Computed values

ordered In₀.₄Al₀.₄Ga₀.₂P₀.₈As₀.₂ (#44) / PBEsol+D3(BJ) (remark: doubtful: it includes the strain energy of another functional's geometry) / ΔH_mix relative to In₂Al₃P₄As (Imm2) and In₂Ga₃P₄As (Imm2): -3.851 meV per atom